| formula | space group | system | theory | computed VBM–CBM gap [eV] | experiment |
|---|---|---|---|---|---|
| magnesium monoxide (MgO) | Fm-3m, No. 225 | - | HSE | 6.51 | band gap 7.83 eV |
| ZnAlSbTe | R3m, No. 160 | +1% uniaxial strain along [1-100] | AK13 | 2.09 | - |